Computed values

Si, zinc–nitrogen complex (Zn_{Si}–N_{Si}), charge 0, spin 1/2, about Cs symmetry, nucleus: Si with 4 Si at 2.36 to 2.38 Å, 3.86 Å from the atom with the most spin, mean of 2 alike by HSE (remark: the isotropic part lacks core polarization) -> isotropic part of the ²⁹Si hyperfine tensor -12.0 MHz, anisotropic HF interaction constant b for ²⁹Si (defined by A∥ = a + 2b) -4.62 MHz